Calculated properties

N12 run on rhombohedral Sr2LaRh (R3m), (11-20) face, 10.4 Å slab (remark: doubtful: it includes the strain energy of another functional's geometry) finished: surface formation energy = 0.56 J/m2
OFR2 run on triclinic TiNb4TaC6 (P1), neutral carbon vacancy (next to 4 Nb and 2 Ti), 36-atom simulation cell, with respect to the elemental phases (remark: doubtful: it includes the strain energy of another functional's geometry) finished: ΔE_f = 0.57 eV
EAM (force field) run on FeNi6 (I4/mmm), (100) surface, 6.1 Å film finished: surface formation energy = 2.01 J/m2
optPBE-vdW run on orthorhombic NbPt2 (Immm), cadmium incorporated on the platinum sublattice, 1 out of 18 (remark: doubtful: it includes the strain energy of another functional's geometry) finished: energy of substitution = 1.33 eV
rev-vdW-DF2 run on trigonal ordered In0.5Ga0.5Se (P3m1), two-dimensional (2D) nanosheet, number of layers: 1 (remark: doubtful) finished: ionisation energy = 6.03 eV
BLYP run on Hf2TiSiC4 (P3m1), Ta substituting for Ti, 1 in 4 (remark: doubtful) finished: M_tot per cell = 0.001 μ_B, largest on-site spin moment = 0.001 μ_B
DFT (PBEsol) run on tetragonal Fe4Al3Ge (P4/mmm) finished: density of electronic states g(E) within roughly 0.4 eV on either side of the Fermi level = 1.021 states/eV per atom, spin polarization near the Fermi level = -41.56 %, largest on-site spin moment = 0.715 μ_B
r2SCAN meta-GGA run on Ca2MnBr6, neutral manganese-on-calcium antisite defect in a sheet, supercell size: 27 atoms finished: vertical distance between the top and bottom atoms = 3.171 Å, average outward displacement of the defect's nearest neighbors = -0.164 Å, displacement d_max of the most displaced host atom = 0.179 Å